{"formula": "monoclinic Cd₂Zn₂S₃Te", "sg": "Pm", "case": "neutral Zn-on-Cd antisite (next to 3 S and 1 Te), 32-site supercell, all Δμ = 0 relative to the elemental phases", "xc": "HSE06", "remark": "doubtful: it includes the strain energy of another functional's geometry", "E_f [eV]": -0.35}
{"formula": "tetragonal CsNiC₂N₂Br", "sg": "I4/mmm", "case": "neutral N vacancy, 28-site supercell, all Δμ = 0 relative to the elemental phases", "xc": "r2SCAN+rVV10", "E_f [eV]": 5.18}
{"formula": "monoclinic LaScGe₂O₇", "sg": "C2", "case": "neutral O vacancy (site 2 of 4), 33-site supercell, all Δμ = 0 relative to the elemental phases", "xc": "MS0", "remark": "doubtful: it includes the strain energy of another functional's geometry", "E_f [eV]": 4.01}
{"formula": "monoclinic TaPt₂SSe₅", "sg": "Cm", "case": "neutral Ta vacancy, 36-site supercell, all Δμ = 0 relative to the elemental phases", "xc": "LDA", "remark": "doubtful: it includes the strain energy of another functional's geometry", "E_f [eV]": 2.44}